Calculated properties

PBEsol on HSE06 geometries run on 3C-SiC, B_C, 3C polytype, charge 0, spin 1/2, about C1 symmetry, nucleus: Si with 3 C at 1.87 to 1.88 Å and 1 B at 2.02 Å, 2.02 Å from the atom with the most spin finished: net spin on the atom (in its Voronoi cell) = 0.093 electrons